formula; method; remark; relative total energy (Pca21 phase taken as zero) [meV per atom]
tetragonal ZrO₂; rigid-ion Morse (force field); doubtful; 17.92